Calculated properties

formula & symmetry & method & total DOS at the Fermi energy calculated with SOC [per eV per atom] & atomization energy per atom with SOC [eV atom⁻¹] \\
\hline
Y2NiPt3Si4 & P-4m2, tetragonal & r2SCAN meta-GGA & 0.48 & 5.77 \\